Computed values

With r2SCAN meta-GGA, we obtain for Nb₆Cu₇ (space group R3̄m) a ρ_calc of 8.87 g cm⁻³, an energy relative to competing phases of 36 meV atom⁻¹, an atomization energy per atom of 5.03 eV per atom and a DOS at the Fermi level of 0.73 per eV per atom.

Calculations on SiTeS (space group P2₁/c) (temperature: 600, bands: hse06, doping: 19) with Boltzmann transport at a constant relaxation time (r2SCAN's bands fitted to HSE06's, with spin-orbit coupling) yield a p-type Seebeck coefficient S (10¹⁹ cm⁻³, 600 K, CRTA) of 564 μV K⁻¹, a hole inertial (conductivity) effective mass at 600 K for p = 10¹⁹ cm⁻³ of 3.83 m₀, a hole Fermi-surface complexity factor (carrier density 10¹⁹ cm⁻³, T = 600 K) of 1.1, a p-type PF_max (600 K, τ = 10 fs) of 19.2 μW/(cm K²), a maximum p-type power factor along the best axis at 600 K (τ = 10 fs) of 24.7 μW/(cm K²) and a p-type power factor anisotropy at 600 K (best-axis peak over worst-axis value at the same doping) of 1.6.

With linear response in r2SCAN, we obtain for Hf₃Nb₂B₆ (space group Cmmm) an electron-phonon coupling constant λ of 0.28.

With HSE06 hybrid DFT, we obtain for LiSn3AsTe5 (space group R3m) a formation energy of -0.29 eV per atom.

Calculations on cubic Laves phase GdAl₂ with r2SCAN meta-GGA yield a maximum local moment m_max of 7.34 μ_B, a magnetization of 1.44 T, an absolute spin polarisation at the Fermi level of 11 % and an energy gain of the FM state over the most stable alternative spin configuration of 21 meV per magnetic atom. Experimentally, GdAl2 (Fd-3m) has a saturation moment per atom of 2.32 μB (C15).

Calculations on La3Zn3Ge2SbO14 (space group P321) with DD-RSH-CAM with spin-orbit coupling yield a calculated energy by which the lowest direct gap exceeds the band gap with the DD-RSH-CAM functional of 0.05 eV.

With r2SCAN+rVV10, we obtain for the (0001) surface of SrBi2O6 (space group P-31m) an E_surf of 0.87 J/m².

Calculations on Ho₃ONSe₂ (space group C2/m) with r2SCAN+rVV10 yield an elastic shear modulus of 49 GPa and a Young's modulus E of 124 GPa.